Computed values

According to r2SCAN+rVV10 shifted to the HSE06 gap, Ba2TeSe4 [P21/m, No. 11] has a calculated onset above band gap of 0.18 eV, an onset of direct absorption at 10 per μm of 1.91 eV, a direct absorption at 589 nm of 23 per μm and an efficiency of an ideal solar cell 0.5 μm thick by direct absorption of 26.6 %.
At the r2SCAN shifted to the HSE06 gap level, YMnAlS4 [Imma] shows a calculated onset above band gap of 1.03 eV, an onset of direct absorption at 10 per μm of 3.52 eV, a direct absorption at 589 nm of 0.16 per μm and an efficiency of an ideal solar cell 0.5 μm thick by direct absorption of 8.4 %.
At the r2SCAN shifted to the HSE06 gap level, the sodium silver thorium sulfide Na2Ag2ThS4 [C2/m, No. 12] shows a calculated onset above band gap of 0.29 eV, an onset of direct absorption at 10 per μm of 3.70 eV, a direct absorption at 589 nm of 0.00 per μm and an efficiency of an ideal solar cell 0.5 μm thick by direct absorption of 7.6 %.
According to r2SCAN+rVV10 shifted to the HSE06 gap, the cesium yttrium neptunium sulfide Cs4YNp3S8 [R-3m, No. 166] has a calculated onset above band gap of 0.06 eV, an onset of direct absorption at 10 per μm of 2.16 eV, a direct absorption at 589 nm of 9.5 per μm and an efficiency of an ideal solar cell 0.5 μm thick by direct absorption of 31.0 %.
At the r2SCAN+rVV10 shifted to the HSE06 gap level, C34H32N2O4 [P-1, No. 2] shows a calculated onset above band gap of 0.00 eV, an onset of direct absorption at 10 per μm of 2.58 eV, a direct absorption at 589 nm of 0.00 per μm and an efficiency of an ideal solar cell 0.5 μm thick by direct absorption of 10.3 %.
At the r2SCAN+rVV10 shifted to the HSE06 gap level, MgPuI6 [P-31m] shows a calculated onset above band gap of 0.39 eV, an onset of direct absorption at 10 per μm of 1.86 eV, a direct absorption at 589 nm of 12 per μm and an efficiency of an ideal solar cell 0.5 μm thick by direct absorption of 22.3 %.
According to r2SCAN+rVV10 shifted to the HSE06 gap, RbLaTeBr2 [Cmcm, No. 63] has a calculated onset above band gap of 0.00 eV, an onset of direct absorption at 10 per μm of 3.50 eV, a direct absorption at 589 nm of 4.6 per μm and an efficiency of an ideal solar cell 0.5 μm thick by direct absorption of 26.9 %.
At the r2SCAN+rVV10 shifted to the HSE06 gap level, MgBeTe2 [Pmn21] shows a calculated onset above band gap of 1.03 eV, an onset of direct absorption at 10 per μm of 4.16 eV, a direct absorption at 589 nm of 0.00 per μm and an efficiency of an ideal solar cell 0.5 μm thick by direct absorption of 0.5 %.
According to r2SCAN+rVV10 shifted to the HSE06 gap, NaAuBr4·2H2O [Pnma, No. 62] has a calculated onset above band gap of 0.31 eV, an onset of direct absorption at 10 per μm of 2.47 eV, a direct absorption at 589 nm of 0.15 per μm and an efficiency of an ideal solar cell 0.5 μm thick by direct absorption of 16.3 %.
According to r2SCAN shifted to the HSE06 gap, the potassium lead oxide K2PbO3 [Pnma, No. 62] has a calculated onset above band gap of 0.06 eV, an onset of direct absorption at 10 per μm of 3.40 eV, a direct absorption at 589 nm of 0.00 per μm and an efficiency of an ideal solar cell 0.5 μm thick by direct absorption of 6.7 %.
At the r2SCAN+rVV10 shifted to the HSE06 gap level, the barium scandium indium telluride Ba2ScInTe5 [Cmc21, No. 36] shows a calculated onset above band gap of 0.10 eV, an onset of direct absorption at 10 per μm of 2.37 eV, a direct absorption at 589 nm of 5.7 per μm and an efficiency of an ideal solar cell 0.5 μm thick by direct absorption of 27.8 %.
According to r2SCAN shifted to the HSE06 gap, the lithium zirconium sulfide Li4ZrS4 [C2/m, No. 12] has a calculated onset above band gap of 0.05 eV, an onset of direct absorption at 10 per μm of 3.35 eV, a direct absorption at 589 nm of 0.37 per μm and an efficiency of an ideal solar cell 0.5 μm thick by direct absorption of 18.8 %.
At the r2SCAN+rVV10 shifted to the HSE06 gap level, Ca6AsP2Br3 [C2/m, No. 12] shows a calculated onset above band gap of 0.29 eV, an onset of direct absorption at 10 per μm of 2.82 eV, a direct absorption at 589 nm of 0.00 per μm and an efficiency of an ideal solar cell 0.5 μm thick by direct absorption of 10.1 %.
At the r2SCAN+rVV10 shifted to the HSE06 gap level, C7H2BrF4NO [P-1, No. 2] shows a calculated onset above band gap of 0.12 eV, an onset of direct absorption at 10 per μm of 3.81 eV, a direct absorption at 589 nm of 0.00 per μm and an efficiency of an ideal solar cell 0.5 μm thick by direct absorption of 0.2 %.
According to r2SCAN+rVV10 shifted to the HSE06 gap, Sr3PbTe4 [P4/mmm] has a calculated onset above band gap of 0.02 eV, an onset of direct absorption at 10 per μm of 2.18 eV, a direct absorption at 589 nm of 5.4 per μm and an efficiency of an ideal solar cell 0.5 μm thick by direct absorption of 25.2 %.
At the r2SCAN shifted to the HSE06 gap + spin-orbit coupling level, the rubidium magnesium bismuth arsenide RbMg4Bi2As [P4/mmm, No. 123] shows a calculated onset above band gap of 0.23 eV, an onset of direct absorption at 10 per μm of 2.32 eV, a direct absorption at 589 nm of 6.1 per μm and an efficiency of an ideal solar cell 0.5 μm thick by direct absorption of 17.5 %.